{"formula": "Zn(C₂H₅)₂ on Zn/Mo(110) at an Zn precoverage of 14.3 atoms/nm²", "case": "surface cell area 1.12 nm²", "xc": "rev-vdW-DF2", "shortest bond between an Zn atom of the adsorbate and an Zn atom of the surface [Å]": 2.56, "intra-adsorbate Zn–C bond length [Å]": 2.03, "internal C-C bond length of the adsorbate [Å]": 1.53}